RPBE + transition-state theory with a kT/h prefactor predicts that an O vacancy near the interface of Al-doped HfO2/SiO2 on Si(001) (0.8 Å into the amorphous SiO2 from interface 2, the first interface of SiO2 with HfO2, total charge 0, reaction: Si-Si + a free H atom → Si• + H-Si, or a bridge of H) (remark: one path at one site in one model; may include a change elsewhere in the stack; not checked against measurements) has a log10 of the zero-point-corrected reverse rate per second (at 125 °C) of 5.2 and a log10 of the zero-point-corrected reverse rate per second (at 400 °C) of 8.6.
RPBE + transition-state theory with a kT/h prefactor predicts that a regular Si-N bond near the interface of nitrided SiO2 on the polar faces of 4H-SiC (0.3 Å into the amorphous SiO2 from interface 1, the Si face, (0001), of 4H-SiC against nitrided SiO2, total charge 0, reaction: among the atoms of Si-N + HCl, a step that breaks Si-C and Cl-H and forms Si-Cl, Si-C and N-H) (remark: one path at one site in one model; a more direct path may be much lower; more than one step, with one saddle converged; not checked against measurements) has a log10 of the zero-point-corrected reverse rate per second (at 125 °C) of -9.8 and a log10 of the zero-point-corrected reverse rate per second (at 400 °C) of -0.3.